DFT results

Formula; Symmetry; Functional; Lowest zone-center optical phonon frequency (negative if imaginary) [cm-1]; Average ε∞; Average lattice thermal conductivity at 300 K [W/mK]; Lattice thermal conductivity perpendicular to the c axis at 300 K [W/mK]; c-axis phonon thermal conductivity κph at T = 300 K [W/mK]; Orientation-averaged phonon thermal conductivity at 300 K for isotopically pure material [W/mK]
Ba3S2Te; No. 164; DFT (PBEsol); 59.69; 5.569; 2.692; 2.557; 2.961; 2.708